Simulation summary

According to DFT (LDA), a substitutional As impurity at the Ge site in cubic Si4GeC3 (space group #215) (on 1 of 4 sublattice sites) has a density of states within about 0.4 eV of the Fermi level of 0.047 states/eV per atom.

At the DFT-PBE level, a neutral Li vacancy in LiZn (space group P4/mmm) (32-atom cell) shows a density of states within about 0.4 eV of the Fermi level of 0.314 states/eV per atom.

At the DFT (LDA) level, orthorhombic CoNi3Si8 (space group #65) shows a density of states within about 0.4 eV of the Fermi level of 0.186 states/eV per atom.

At the rSCAN level, a substitutional Cl impurity at the N site (next to 3 Ti and 3 V) in trigonal ZrTiVN3 (space group #156) (16.7% Cl doping) shows a density of states within about 0.4 eV of the Fermi level of 0.544 states/eV per atom.